According to RPBE//rev-vdW-DF2, the reaction CHC* → C2* + H* on Mo(110) precovered with 14.3 O per nm² (1.12 nm² cell) (remark: the surface itself rearranges; the layer rearranges into a higher form than its reference, and a lower one may exist; the search may have missed a lower arrangement of the layer; no saddle, and the path may rise further) has an energy of the proposed path's top above the adsorbed reactant of 2.17 eV.